Calculated properties

Fm-3m YB12(110) on F-43m ZnTe(110) was studied in r2SCAN+rVV10, where its minimum distance across the interface d_min equals 2.02 Å and its dipole potential step across the interface equals 0.918 eV.
Within r2SCAN+rVV10, AlSb (110) with a LaPd₃ (110) overlayer is found to have a minimum distance across the interface d_min of 2.53 Å and a dipole potential step across the interface of -0.605 eV.
CaSc₂O₄ (100) with an IrO₂ (100) overlayer, fit 3 was studied in r2SCAN+rVV10, where its minimum distance across the interface d_min equals 1.96 Å and its dipole potential step across the interface equals 2.07 eV.
ZnSb₂O₆ (100) with a Cu (111) overlayer was studied in r2SCAN+rVV10, where its minimum distance across the interface d_min equals 1.93 Å and its dipole potential step across the interface equals -1.50 eV.
InF₃ (011̄2) with a NdPt₂ (110) overlayer was studied in r2SCAN+rVV10, where its minimum distance across the interface d_min equals 2.24 Å and its dipole potential step across the interface equals -1.20 eV.
BP (110) with a Cd (0001) overlayer was studied in r2SCAN+rVV10, where its minimum distance across the interface d_min equals 2.36 Å and its dipole potential step across the interface equals -1.66 eV.
Within r2SCAN+rVV10, AlP (100) with a ZnGa₂Se₄ (100) overlayer is found to have a minimum distance across the interface d_min of 2.27 Å.
I4/m Ti5Te4(100) on Pm-3m BaSnO3(110) was studied in r2SCAN+rVV10, where its minimum distance across the interface d_min equals 1.70 Å and its dipole potential step across the interface equals -1.02 eV.
Fm-3m Au(100) on P-3m1 BaMg2Sb2(10-11), fit 3 was studied in r2SCAN+rVV10, where its minimum distance across the interface d_min equals 2.62 Å and its dipole potential step across the interface equals 1.94 eV.
Within r2SCAN+rVV10, Im-3m W(110) on Fm-3m HfO2(111) is found to have a minimum distance across the interface d_min of 2.16 Å and a dipole potential step across the interface of 1.12 eV.
Within r2SCAN+rVV10, P42/mnm IrO2(101) on I-42d CaGeN2(101) is found to have a minimum distance across the interface d_min of 1.93 Å and a dipole potential step across the interface of 2.55 eV.
PbF₂ (110) with an In (101) overlayer was studied in r2SCAN+rVV10, where its minimum distance across the interface d_min equals 2.45 Å and its dipole potential step across the interface equals 0.656 eV.
Rh₂O₃ (100) with a rhombohedral LaAlO₃ (011̄2) overlayer was studied in r2SCAN+rVV10, where its minimum distance across the interface d_min equals 1.99 Å.
Within r2SCAN+rVV10, MgS (100) with an YRh₂ (110) overlayer, fit 2 is found to have a minimum distance across the interface d_min of 2.28 Å and a dipole potential step across the interface of 0.425 eV.
Within r2SCAN+rVV10, Cu₂O (110) with a NaBr (100) overlayer, fit 2 is found to have a minimum distance across the interface d_min of 2.33 Å and a dipole potential step across the interface of -0.751 eV.
Y₆WO₁₂ (011̄2) with a Mo (100) overlayer was studied in r2SCAN+rVV10, where its minimum distance across the interface d_min equals 1.92 Å and its dipole potential step across the interface equals 0.434 eV.